DFT results

compound; system; functional; remark; energy relative to 0.875 rock-salt MgO + 0.125 rock-salt CaO [meV per formula unit]
rock-salt MgO with 2 Ca for Mg in 16 formula units; one quasi-random cell, stress-free; DFT-LDA; not checked against measurements; 93.1